Calculated properties

1. mercury zinc telluride Hg$_{2}$Zn$_{3}$Te$_{5}$ (P-4m2): r2SCAN+rVV10 magnetic moment per atom 0.0 Bohr magnetons per atom
2. Y-Mn-Ni compound Y$_{2}$MnNi (Pmc2$_{1}$): r2SCAN magnetic moment per atom 0.0 Bohr magnetons per atom
3. magnesium titanium tungsten oxide MgTiWO$_{6}$ (P3): r2SCAN magnetic moment per atom 0.0 Bohr magnetons per atom
4. calcium zirconium oxide CaZrO (P-3m1): r2SCAN (remark: the magnetic order is undecided) magnetic moment per atom 0.1 Bohr magnetons per atom
5. ErOHSe (P2$_{1}$/m): r2SCAN+rVV10 (remark: 4f moments left out) magnetic moment per atom 0.0 Bohr magnetons per atom
6. Sc5Nb3Fe6Be9Al (R3m): PBEsol (remark: the magnetic order is undecided) magnetic moment per atom 0.0 Bohr magnetons per atom
7. MoBO3 (R-3c): r2SCAN+U magnetic moment per atom 0.0 Bohr magnetons per atom
8. PdCuP$_{2}$O$_{7}$ (Cc): r2SCAN+rVV10 magnetic moment per atom 0.0 Bohr magnetons per atom
9. FeSiN$_{2}$ (Pna2$_{1}$): r2SCAN magnetic moment per atom 0.0 Bohr magnetons per atom
10. Y-Ti-Al compound Y$_{2}$TiAl (Pmma): r2SCAN magnetic moment per atom 0.0 Bohr magnetons per atom
11. Sc$_{2}$Be$_{3}$Sr$_{2}$B$_{2}$O$_{11}$ (I-4m2): r2SCAN magnetic moment per atom 0.0 Bohr magnetons per atom
12. Nb$_{3}$C$_{3}$Sb (R3m): r2SCAN magnetic moment per atom 0.0 Bohr magnetons per atom
13. lanthanum titanium tungsten sulfide La$_{2}$TiWS$_{6}$ (P-1): r2SCAN+rVV10 magnetic moment per atom 0.0 Bohr magnetons per atom
14. Ba10Mo10O29 (P4/m): r2SCAN magnetic moment per atom 0.0 Bohr magnetons per atom
15. Ni11S24 (P2/m): PBEsol magnetic moment per atom 0.0 Bohr magnetons per atom
16. molybdenum gallium silicide MoGa$_{2}$Si (P4/mmm): r2SCAN magnetic moment per atom 0.0 Bohr magnetons per atom
17. iron scandium iridium oxide Fe$_{3}$ScIr$_{2}$O$_{9}$ (P6$_{3}$/mcm): r2SCAN magnetic moment per atom 0.0 Bohr magnetons per atom
18. Zr3Sb2S8 (R-3m): HSE06+D3 magnetic moment per atom 0.0 Bohr magnetons per atom
19. titanium nickel nitride Ti$_{5}$NiN (Fd-3m): r2SCAN (remark: the magnetic order is undecided) magnetic moment per atom 0.0 Bohr magnetons per atom
20. sodium iron sulfide NaFeS$_{2}$ (I4/mcm): r2SCAN magnetic moment per atom 0.0 Bohr magnetons per atom
21. platinum silver oxide Pt$_{3}$AgO (R-3m): r2SCAN (remark: the magnetic order is undecided) magnetic moment per atom 0.0 Bohr magnetons per atom
22. Pa-Fe-Al compound PaFe$_{2}$Al (Fm-3m): r2SCAN magnetic moment per atom 1.0 Bohr magnetons per atom
23. rhodium vanadium telluride RhVTe$_{2}$ (P-3m1): r2SCAN+rVV10 magnetic moment per atom 0.0 Bohr magnetons per atom
24. magnesium niobium silicide MgNb$_{2}$Si (P4$_{2}$/n): r2SCAN magnetic moment per atom 0.0 Bohr magnetons per atom